Computed values

## NbNiPt (C2/c, no. 15), +4.5% biaxial strain parallel to (001), zero out-of-plane strain
HSEsol results
computed VBM–CBM gap: 0.00 eV

## HfFe5 (F-43m, no. 216), +3.6% axial strain along [110] at fixed cross-section
DFT (r2SCAN) results
lowest optical phonon frequency at Γ (imaginary shown as negative): 143.3 cm^-1

## ordered InP0.5Sb0.5 (Cm, no. 8)
hybrid DFT (HSE06) results
computed VBM–CBM gap: 0.45 eV

## CrNi5 (Cmmm, no. 65)
MGGAC results
magnetic moment: 0.83 μB per atom

## ordered Hf0.5Zr0.25Ti0.25N (Pmmm, no. 47)
DFT (r2SCAN) results
computed VBM–CBM gap: 0.00 eV

## ordered Cd0.5Zn0.5S (Pmn2_1, no. 31)
DFT (PBEsol) results
remark: without LO-TO splitting
highest phonon wavenumber at q = 0 (without LO–TO splitting): 322 cm^-1

## TiMoP2 (P-3m1, no. 164)
MS2 results
atomic volume: 14.7 Å3/atom

## MgLuAlO4 (Imma, no. 74)
MACE-MPA-0 (machine-learned potential) results
atomic volume: 11.6 Å3/atom

## Pt5Sn (P-1)
optB88-vdW results
density of electronic states g(E) within roughly 0.4 eV on either side of the Fermi level: 0.800 states/eV per atom

## Cs2TlIrCl6 (Fm-3m, no. 225)
DFT (PBEsol) results
atomic volume: 29.5 Å3/atom

## SrCdSn2O6 (R3)
DFT (PBEsol) results
εs: 19.4

## NaRuF6 (R-3)
DFT (r2SCAN) results
remark: without LO-TO splitting
highest phonon wavenumber at q = 0 (without LO–TO splitting): 659 cm^-1

## NaLiRaSnSe4 (I-4, no. 82), +1.2% strain applied along the [001] axis
r²SCAN+D3(BJ)+SOC results
atomic volume: 29.0 Å3/atom

## BiTeF (P3m1)
HSE06+D3 results
remark: without LO-TO splitting
highest phonon wavenumber at q = 0 (without LO–TO splitting): 173 cm^-1

## In2Se (R-3m, no. 166)
BLYP results
density of electronic states g(E) within roughly 0.2 eV on either side of the Fermi level: 0.065 states/eV per atom

## BaPdInSn2 (I4mm)
DFT (PBEsol) results
elastic stiffness constant C33: 95.22 GPa
elastic stiffness constant C44: 26.12 GPa
directionally averaged bare plasma frequency: 3.938 eV
basal-plane Drude plasma energy ħω_p: 3.839 eV
ωp ∥ c: 4.130 eV
direction-averaged ρλ: 23.18 10⁻¹⁶ Ω m²